Computed values

formula, symmetry, system, theory, remark, result
ZrO₂ in the amorphous state, -, "one Ne atom, one amorphous cell, at the diffusion path's bottleneck, nearest atom 1.49 Å from its center in the gas-free matrix, minimum penetrant–matrix distance Ne–O 2.19 Å", r2SCAN on r2SCAN+rVV10 geometries, not checked against measurements; a learned potential made the glass; bonds of the glass change, "gas permeation barrier, taken as the maximum insertion energy along the easiest path through the glass with respect to the free gas 3.28 eV; ETS − E_min for diffusion (TS: highest point of the easiest path through the glass, min: lowest-energy site) 2.90 eV"
amorphous SiO₂ with 4.1 OH/nm², -, "reaction O-H* + HfCl4 → O-HfCl3* + HCl at a full inhibitor layer of butyltrihydroxysilane (bound by Si(nBu)(OH)3 + H* → SiC4H11O2* + H2O; 2.8 per nm²), less one molecule per cell,, 1.45 nm² supercell, gas pressure 10 Pa", transition-state theory on optB88-vdW//r2SCAN+rVV10, not checked against measurements; one patch of a glass that a learned potential made; the slab has a lower form; the top may be a constrained point on the way into the layer; with estimated vibrations, "Arrhenius Ea of the reaction from the adsorbed state at 250 °C 0.59 eV; log k (base 10, k in s⁻¹) for the surface reaction from the adsorbed state at 250 °C 7.4; log10 kr (reverse reaction, kr in s⁻¹) at 250 °C 8.6; lg of the reactive collision probability at the surface at 250 °C 0.0"
amorphous indium gallium zinc oxide with an atomic ratio of In:Ga:Zn = 1:1:2, -, "O atom (bonded to 1 In and 2 Zn; 2.88 Å from the defect) at interstitial H (charge -1; as H on metal; nearest metals Zn at 1.7 Å, In at 2.0 Å, Zn at 2.5 Å, Ga at 3.1 Å and Zn at 3.1 Å)", r2SCAN, "such values missed their lab check; a learned potential made the glass; usually not the lowest form at this charge; the sign means little, as η is near 1", ¹⁷O quadrupolar coupling constant C_Q 4.32 MHz; EFG tensor asymmetry 0.99
gaseous ZnMe(tBu)⁺, -, "doublet, cation of: (tert-butyl)(methyl)zinc", ωB97X-D3(BJ), -, shortest Zn–C bond length (central atom to ligand) 1.936 Å; longest Zn–C distance from the central atom to a ligand 2.152 Å; bond angle ∠(C–Zn–C) 180 deg
aqueous cleavage of the B-N bond of B(OH)2-NHB(NH2)2 (a cluster model of boron nitride) by acid hydrolysis with H3O⁺, -, "3 extra explicit H2O, [etchant] = 1 M, associative pathway", DLPNO-CCSD(T)/CBS//B3LYP-D4 plus ωB97M-V/SMD solvation, "this method missed its lab check; in ωB97M-V/SMD it lies below a neighboring minimum, so is no barrier from that side", "relative Gibbs energy of TS3 (B-N scission, 25 °C, separated reactants = 0) 16.4 kJ mol⁻¹"
gaseous NiO(OH), -, name: hydroxooxonickel, ωB97X-D3(BJ), -, Hirshfeld charge on Ni 0.52 e; Hirshfeld charge q of the O atom bonded only to the central Ni -0.27 e; Hirshfeld partial charge of the OH fragment -0.25 e; Hirshfeld spin density on Ni 1.76; Hirshfeld atomic spin population of the lone oxygen atom on the central nickel 1.07; Hirshfeld spin population on the hydroxo ligand 0.16
gas-phase reaction MoOF3 → MoOF2 + F, -, -, a collision-limit estimate on CCSD(T)//PBE0-D3(BJ) with Lindemann falloff, not checked against measurements, decadic logarithm of the maximum rate coefficient in s⁻¹ at 300 °C in 100 Pa of N₂ -23.9
"Zn (free atom, neutral)", -, lowest unrestricted SCF solution found, scalar-relativistic r2SCAN, -, net number of unpaired spins 0.00; highest occupied orbital energy -6.22 eV
A-La₂O₃, -, "interstitial C (Cᵢ) diffusion, path: the lowest for long-range travel within one plane, charge -2", HSE06, not checked against measurements, diffusion barrier 1.97 eV
parallel-stacked bilayer MoS₂ along the AbA BcB → AbA CaC sliding path, -, "biaxially strained by +2%, stacking written from the bottom layer up, anion sites capitalized", HSE06-D3(BJ) on r2SCAN+rVV10 geometries, not checked against measurements, "change in the electrostatic potential discontinuity, top-side minus bottom-side vacuum 111.0 mV; reversible 2D polarisation P⊥ (half the absolute change in perpendicular dipole moment per unit area) 0.491 pC/m"
adsorbed SiCl₂N(C(CH₃)(NCH(CH₃)₂))(CH(CH₃)₂) on CoSi(100) (Co/Si termination), -, -, rev-vdW-DF2, -, shortest N–Co bond length between adsorbate and surface 1.98 Å; shortest N–Si bond length between adsorbate and surface 2.08 Å; shortest Si–Co bond length between adsorbate and surface 2.16 Å; nearest-neighbor distance from adsorbate Si to surface Si 2.75 Å; longest C-C bond length in the adsorbate 1.53 Å; longest intra-adsorbate C-N bond length 1.55 Å
α-SnO, "P4/nmm, #129", "Cl at the O position, under the most favourable growth conditions for the dopant, Δμ_Cl = -1.82 eV and Δμ_O = -2.93 eV relative to the elemental phases", r2SCAN+rVV10 with HSE06 band edges, an unsure finite-size correction; not converged with the cell's size; not checked against measurements, "E_f(q = +1, EF = E_VBM) 2.12 eV; defect formation energy with EF halfway between the VBM and CBM 2.25 eV"
gaseous TaCl4(OtBu)⁻, -, "doublet, anion of: (tert-butoxo)tetrachlorotantalum", ωB97X-D3(BJ), -, vibrational zero-point energy 3.561 eV
D022 Al₃Hf, -, "(001) surface orientation, [100] transport direction, no grain boundaries, purely diffuse surface scattering, D0_22-ordered tetragonal phase", r2SCAN + a Boltzmann size-effect model, not checked against measurements; its bulk resistivity comes from a calculation that missed its lab check, electrical resistivity as a 5 nm thin film at 295 K 20.7 μΩ·cm; electrical resistivity as a 10 nm thin film at 295 K 15.2 μΩ·cm; electrical resistivity as a 20 nm thin film at 295 K 12.2 μΩ·cm
isolated neutral Ni–Ni diatomic system, -, "lowest electronic state found, interaction energy divided by the bare nuclear Coulomb repulsion", scalar-relativistic r2SCAN, not checked against measurements, screening function of the repulsive pair potential at 2 Å -0.000363
neutral aqueous hydrolysis of SiF₃–OSi(OSiH₃)₃ (a cluster mimicking SiO₂) at the Si–O bond, -, "associative route in pure H₂O, 3 explicit waters in addition to the reactants", B3LYP-D4/C-PCM, this method missed its lab check, ΔG at 25 °C from the lower to the upper of the two points defining the ωB97M-V barrier 31.6 kJ mol⁻¹
nitrogen on the oxygen site with added hydrogen near the interface of a-Al₂O₃ on a-InGaZnO₄, -, "a-InGaZnO₄ side of interface 2, d = 2.7 Å", HISS, one site in one model; a metastable level in HSE06; the same calculation in HSE06 missed its lab check, "trap energy ET − EV for the +1/0 transition, with respect to the a-InGaZnO₄ valence band 1.55 eV"
intrinsic stacking fault parallel to (111) in randomly alloyed cubic (zinc-blende) Cd₀.₅Zn₀.₅Te, -, in the absence of segregation, PBEsol on r2SCAN geometries, the same calculation in r2SCAN missed its lab check, stacking fault energy 14.2 mJ/m²
an isolated pair of neutral O and Co atoms, -, "lowest electronic state found, head-on collision, by centre-of-mass energy", scalar-relativistic r2SCAN, not checked against measurements, turning-point distance for a collision energy of 300 eV 0.548 Å; turning-point distance for a collision energy of 1000 eV 0.3793 Å; turning-point distance for a collision energy of 3000 eV 0.2362 Å
non-crystalline InGaZnO₄ formed by cooling at 3 kelvin per picosecond, -, "In atom (neighbours O at 2.09, 2.14, 2.16, 2.21, 2.22 and 2.22 Å; nearest metal Ga at 3.00 Å), melt-quench model no. 8, without defects", LAK ΔSCF on r2SCAN geometries, not checked against measurements; a learned potential made the glass, "In 3d chemical shift in binding energy, referenced to the average of all In sites in the defect-free film -0.36 eV"
4H-SiC, "P6₃mc, #186", "Au at the Si position, Si(h) site, total magnetization 2 μ_B (q = -1) and 1 μ_B (q = -2)", HSE06, such values missed their lab check, emission bandwidth at 0 K for electron capture by a center of charge -1 0.30 eV; PL band width W(0 K) for hole capture by the -2 state 0.31 eV
the gas-phase reaction BH2(NCO) → BH2 + NCO, -, -, a collision-limit estimate on r2SCAN-D4//PBE0-D3(BJ), not checked against measurements, log₁₀ of the upper-bound high-pressure-limit rate coefficient in s⁻¹ at 200 °C -44.0; log₁₀ of the upper-bound high-pressure-limit rate coefficient in s⁻¹ at 300 °C -33.2; log₁₀ of the upper-bound high-pressure-limit rate coefficient in s⁻¹ at 400 °C -25.6
alpha-Al₂O₃, -, "complex formed by N at the O position and C at the O position, charge 0, spin 1/2, about C1 symmetry, nucleus: O with 4 Al at 1.83 to 1.97 Å, 2.55 Å from the atom with the most spin", r2SCAN on HSE06 geometries, in a test radical the isotropic part was over 25% off the all-electron value, isotropic hyperfine parameter a for ¹⁷O -13.9 MHz; b(¹⁷O) in A∥ = a + 2b -7.00 MHz
Hf-substituted perovskite SrTiO₃ (4 Hf on Ti sites per 8 formula units), -, "one quasi-random cell, stress-free, space group Cc", r2SCAN+rVV10, not checked against measurements, max. O displacement from ideal site 0.50 Å
amorphous Ta2O5 with 4.7 OH per nm², -, "reaction C2H3O2* + H2O → AcOH + OH* at a full inhibitor layer of acetic acid (bound by AcOH + OH* → C2H3O2* + H2O; 3.9 per nm²), 1.27 nm² cell, gas at 10 Pa", transition-state theory on HSE06-D3(BJ)//r2SCAN+rVV10, r2SCAN+rVV10 missed its lab check on layers' densities and losses; includes a rearrangement of the surface; one patch of a glass that a learned potential made; the reference surface relaxed to a lower form; the slab has a lower form, "Arrhenius Ea of the reaction from the adsorbed state at 250 °C 0.14 eV; log k (base 10, k in s⁻¹) for the surface reaction from the adsorbed state at 250 °C 11.3"
β-Si₃N₄(0001) surface terminated with 6.0 NH₂ and 6.0 NH per nm², -, "band of the Si-N stretch of NH2 bonded to Si (mixed with the motion of the slab's own bonds; 3 modes per cell) at the reacting site before the step N-H* + Hf(NEtMe)4 → N-Hf(NEtMe)3* + HNEtMe, supercell cross-section 1.5 nm²", rev-vdW-DF2, not checked against measurements, IR band intensity per simulation cell (electric field along the surface normal) 56 km/mol
gaseous RhCp(PF3), -, name: (cyclopentadienyl)(trifluorophosphine)rhodium, binary-encounter-Bethe (BEB) theory on Hartree-Fock orbitals with an ωB97M-V threshold, not checked against measurements; Hartree-Fock's electronic state may differ from DFT's; a ground state's spin is unsure, total electron ionization cross section at 8 eV 0.213 Å²; total electron ionization cross section at 10 eV 0.773 Å²; total electron ionization cross section at 12 eV 1.64 Å²; total electron ionization cross section at 15 eV 3.36 Å²; total electron ionization cross section at 20 eV 6.87 Å²; total electron ionization cross section at 30 eV 13.1 Å²
HfSiO₄, "I4₁/amd, #141", "P at the Si position, N↑ − N↓ equivalent to 0 μB at q = -1 and 1 μB at q = -2", DD-r2SCAN, it has rearranged away from the named sites; one charge is never the lowest (negative U); such values missed their lab check, "energy released on relaxing charge state -1 from the equilibrium geometry of charge state -2 to its own 2.62 eV; Huang-Rhys parameter for charge state -1, from the relaxed geometry of charge state -2 59; ħΩ (charge -1, -1/-2 configuration coordinate) 41 meV; ħΩ (charge -2, -1/-2 configuration coordinate) 41 meV; PL band width W(0 K) for hole capture by the -2 state 0.68 eV"
non-polar orthorhombic (Pbcn) HfO2 with Ni on 3.12% of the cation sites and compensating vacancies on 1.56% of the O sites, -, "stress-free, one quasi-random Hf31NiO63 cell", r2SCAN, not checked against measurements, short lattice constant of the pseudocubic cell 4.905 Å; intermediate axis length of the pseudocubic unit cell 5.222 Å; longest pseudocubic axis 5.728 Å
a bilayer of α-In2Se3 (fourfold side down) sliding from AbBcA BaAcB to AbBcA CbBaC stacking, -, "sites lettered from the bottom, anions in capitals", r2SCAN+rVV10, "not checked against measurements; rough, as the gap is nearly or fully closed; a layer's own planes slip at some shifts, so it may keep its form only by symmetry; a change to the β form may be easier than sliding", sliding barrier (out of AbBcA BaAcB stacking) 20.86 meV per unit cell; sliding barrier per area (out of AbBcA BaAcB stacking) 1.485 meV/Å²; sliding barrier (out of AbBcA CbBaC stacking) 20.72 meV per unit cell
perovskite CaTiO3 with 1 Ca vacancy and 1 O vacancy in 8 formula units, -, "lowest arrangement found, stress-free, space group P1, pseudocubic axes a ≤ b ≤ c, single domain at 0 K and fixed strain", PBEsol, "the same calculation in r2SCAN+rVV10 missed its lab check; functionals disagree over twofold along one direction; functionals give different space groups; the cell is polar, so this may be a frozen ferroelectric's response; r2SCAN+rVV10 overestimates undoped CaTiO3's permittivity", minimum eigenvalue of the total (electronic + ionic) dielectric tensor 42.9; intermediate principal value of the static permittivity tensor 76.5; max. principal static k-value 101
"H-transfer step from adsorbed CH₃CH(CH₂)OH to the Mo(110) surface, CH₃CH(CH₂)OH* → CH₃C(CH₂)OH* + H*", -, -, harmonic transition-state theory on rev-vdW-DF2, this method missed its lab check on barriers, "log₁₀ of the forward rate constant kf (s⁻¹) at 200 °C 11.7; log₁₀ of the forward rate constant kf (s⁻¹) at 300 °C 11.9; log₁₀ of the forward rate constant kf (s⁻¹) at 400 °C 12.1; lg(k_rev/s⁻¹) at 300 °C, site-normalised, unit coverages 5.9"